monoclinic Sr2NiF8 [C2/m, no. 12]
functional: r²SCAN+U
3d orbital population per Ni atom (occupied states): 7.7
normalized first moment of the occupied Ni 3d projected density of states about the VBM: -4.38 eV
2p orbital population per F atom (occupied states): 5.6
normalized first moment of the occupied F 2p projected density of states about the VBM: -1.84 eV

monoclinic VSb2 (vanadium diantimonide) [C2/m, no. 12]
functional: r2SCAN
3d orbital population per V atom (occupied states): 4.1
V 3d-band center vs. E_F (occupied states): -1.61 eV
5s orbital population per Sb atom (occupied states): 1.7
Sb 5s-band center vs. E_F (occupied states): -9.52 eV
5p orbital population per Sb atom (occupied states): 3.4
Sb 5p-band center vs. E_F (occupied states): -3.41 eV

monoclinic PaSiO4F [C2/m, no. 12]
functional: r2SCAN
2p orbital population per O atom (occupied states): 4.8
normalized first moment of the occupied O 2p projected density of states about the VBM: -2.34 eV
2p orbital population per F atom (occupied states): 5.4
normalized first moment of the occupied F 2p projected density of states about the VBM: -3.20 eV

orthorhombic C12H8Br2N4Ni [Pnnm, no. 58]
functional: r²SCAN+rVV10
1s orbital population per H atom (occupied states): 0.7
normalized first moment of the occupied H 1s projected density of states about the VBM: -6.64 eV
4p orbital population per Br atom (occupied states): 5.6
normalized first moment of the occupied Br 4p projected density of states about the VBM: -1.81 eV

tetragonal Nb3PdAu [I4mm, no. 107]
functional: r2SCAN
4d orbital population per Nb atom (occupied states): 4.2
Nb 4d-band center vs. E_F (occupied states): -2.01 eV
4d orbital population per Pd atom (occupied states): 9.2
Pd 4d-band center vs. E_F (occupied states): -3.35 eV
5d orbital population per Au atom (occupied states): 9.5
Au 5d-band center vs. E_F (occupied states): -5.14 eV

orthorhombic Ce2Ni7P4 [Pmn21, no. 31]
functional: r2SCAN
3p orbital population per P atom (occupied states): 3.7
P 3p-band center vs. E_F (occupied states): -4.86 eV

orthorhombic LaCoSi2 [Cmcm, no. 63]
functional: r2SCAN
3p orbital population per Si atom (occupied states): 2.9
Si 3p-band center vs. E_F (occupied states): -3.12 eV

CuAgZn [C2/m]
functional: r2SCAN
3d orbital population per Cu atom (occupied states): 9.8
Cu 3d-band center vs. E_F (occupied states): -2.98 eV
4d orbital population per Ag atom (occupied states): 9.9
Ag 4d-band center vs. E_F (occupied states): -5.35 eV
3d orbital population per Zn atom (occupied states): 10
Zn 3d-band center vs. E_F (occupied states): -7.74 eV